Calculated properties

r2SCAN run on orthorhombic Ba3Ga2O6 [Ccce, #68] finished: net magnetic moment = 0.00 μB per atom
r2SCAN run on tetragonal LiSr2Pt4Si3 [P-4m2, #115] finished: net magnetic moment = 0.00 μB per atom
r2SCAN run on tetragonal Ca2Pd4As3 [I-4m2, #119] finished: net magnetic moment = 0.00 μB per atom
HSE06 run on La4PtTe3 [Cmmm] finished: net magnetic moment = 0.00 μB per atom
r2SCAN run on PuNi3-type YIr3 finished: net magnetic moment = 0.00 μB per atom
r2SCAN run on tetragonal LiMn2O4 finished: net magnetic moment = 0.00 μB per atom
r2SCAN run on tetragonal Ta3Ga2 [P4/mbm, #127] finished: net magnetic moment = 0.00 μB per atom
r2SCAN run on tetragonal ErNi2Ge2 [I4/mmm, #139] (remark: 4f moments left out) finished: net magnetic moment = 0.00 μB per atom
HSE06 run on tetragonal CuGa5Te8 [P-42m, #111] finished: net magnetic moment = 0.00 μB per atom
r2SCAN run on cubic FeCo4Al3 [Im-3m, #229] finished: net magnetic moment = 0.62 μB per atom
r2SCAN run on orthorhombic Sr2CaWO6 [Pmmn, #59] finished: net magnetic moment = 0.00 μB per atom
rev-vdW-DF2 run on 1T-TaS2 [P-3m1] finished: net magnetic moment = 0.00 μB per atom